Formula & Space group & Theory & Shear modulus G [GPa] & Young's modulus E [GPa] & measured \\
\hline
ThRu3C & Pm-3m & r2SCAN+rVV10 & 115 & 299 & - \\
CaSbS$_2$Br & No. 62 & r2SCAN+rVV10 & 16 & 41 & - \\
Ta$_2$WOs & No. 225 & r²SCAN & 144 & 370 & - \\
NiPtO$_2$ & No. 166 & r2SCAN+U & 85 & 223 & - \\
Ba$_2$Ti$_5$O$_9$ & No. 123 & r²SCAN & 93 & 239 & - \\
Zr$_2$Ti$_2$N$_3$ & No. 12 & r²SCAN & 128 & 321 & - \\
Ca$_3$Ta$_2$O$_8$ & No. 88 & r²SCAN & 62 & 161 & - \\
LaRh$_2$Ge & No. 63 & r²SCAN & 42 & 113 & - \\
famatinite Cu$_3$SbS$_4$ & - & r²SCAN & 30 & 80 & - \\
BaAu$_2$ & No. 191 & r2SCAN+rVV10 & 20 & 54 & - \\
orthorhombic nickel monosilicide & No. 62 & r²SCAN & 93 & 238 & NiSi (Pnma): Young's modulus 132 GPa (average in polycrystalline thin film) \\
Sc3OsO & Cmcm & r²SCAN & 52 & 139 & - \\
InGaO3 & R-3 & r²SCAN & 81 & 214 & - \\
NaZr$_3$N$_4$ & No. 166 & r²SCAN & 103 & 253 & - \\
Ta$_4$WSi$_3$ & No. 140 & r²SCAN & 131 & 332 & - \\
Fe$_4$Co$_5$ & No. 139 & r2SCAN+rVV10 & 116 & 293 & - \\
TlSnS$_3$ & No. 2 & r2SCAN+rVV10 & 10 & 28 & - \\
NbSi & No. 71 & r²SCAN & 99 & 250 & - \\
Sr3Cu2Sc2O5S2 & I4/mmm & r2SCAN+rVV10 & 52 & 133 & - \\
Zr6C2O & Pnnm & r²SCAN & 71 & 184 & - \\
ZrTaSi & No. 62 & r²SCAN & 100 & 250 & - \\
CaHf$_{15}$Ge$_{16}$ & No. 8 & r²SCAN & 66 & 169 & - \\
bismuth orthosilicate (Bi$_4$Si$_3$O$_{12}$) & No. 220 & r2SCAN+rVV10 & 58 & 137 & - \\
Ag$_8$V$_7$MoF$_{48}$ & No. 2 & r²SCAN & 7 & 18 & - \\
Ag$_7$Ga$_5$ & No. 12 & PBEsol & 20 & 57 & - \\
Y$_3$Se$_2$ & No. 62 & r²SCAN & 45 & 113 & - \\
Ba3Pd2Zn & Pnma & r²SCAN & 10 & 27 & - \\
LiFeTiO$_4$ & No. 74 & r2SCAN+U & 74 & 187 & - \\
Hg$_7$In$_{32}$MoSe$_{24}$ & No. 1 & r2SCAN+rVV10 & 12 & 31 & - \\
Y$_2$Co$_2$Ge$_2$C & No. 12 & r²SCAN & 70 & 176 & - \\
CsYZnTe3 & Cmcm & r²SCAN & 12 & 31 & - \\
Ni8ZnSi2 & Immm & r²SCAN & 80 & 211 & - \\